According to r2SCAN, Ti$_{2}$MoPtSi$_{4}$ [Pm] (+3% biaxial strain in the (001) plane) has a longest distance from Mo to its first shell of neighbours of 2.813 Å and a strain normal to the (001) plane of -4.312 %.
According to PBE+D3(BJ), Sn2WMoS8 [Pmm2] (-1.5% uniaxial strain along [100]) has a longest distance from Mo to its first shell of neighbours of 2.418 Å and a mean transverse strain of 0.232 %.
According to rVV10, PtMo$_{3}$Te$_{8}$ [Pmm2] (+0.75% biaxial strain in the (010) plane) has a longest distance from Mo to its first shell of neighbours of 3.154 Å and a strain normal to the (010) plane of -0.636 %.
According to PBEsol, CrMoB8 [C2/m] (+1% biaxial strain in the (010) plane) has a longest distance from Mo to its first shell of neighbours of 2.306 Å and a strain normal to the (010) plane of -0.447 %.